DFT results

We ran HISS on the YAgSSe (0001) surface (#166) (10.9 Å slab) and found that its electron affinity is 4.23 eV.
We ran r2SCAN on the Ag2HgGeSSe3 (010) surface (#8) (12.4 Å slab) and found that its electron affinity is 4.98 eV.
We ran LDA on the (10-10) surface of Cs2KI3 (P-3m1) (13.6 Å film) and found that its electron affinity is 2.14 eV.
When the RbNaO (100) surface (#129) (6.1 Å slab) is calculated with WC, the electron affinity is 1.48 eV.
When the (010) surface of Ag2SnSe2Te (Cmc21) (3.8 Å film) is calculated with r2SCAN, the electron affinity is 4.12 eV.
When the In2TiO3 (100) surface (#62) (12.0 Å slab) is calculated with vdW-DF-cx, the electron affinity is 3.10 eV.
We ran HSE12s on the (010) surface of Ga2SSe2 (Cm) (9.4 Å film) and found that its electron affinity is 3.55 eV.
When the FeSO4 (100) surface (#31) (5.9 Å slab) is calculated with HSE06 (remark: not the ground state), the electron affinity is 2.99 eV.
When the MoZnInF6 (11-20) surface (#149) (11.0 Å slab) is calculated with N12, the electron affinity is 3.50 eV.
We ran r2SCAN on a film with its surfaces parallel to the (100) planes of KCuO2 (about 9 Å thick, with sodium in place of the outermost potassium) and found that its electron affinity is 4.12 eV.
When the Mg2HgZnS4 (100) surface (#121) (8.5 Å slab) is calculated with HSE06, the electron affinity is 3.71 eV.
When the scheelite-type LuVO4 (101) surface (#88) (4.5 Å slab) is calculated with PBEsol, the electron affinity is 3.68 eV.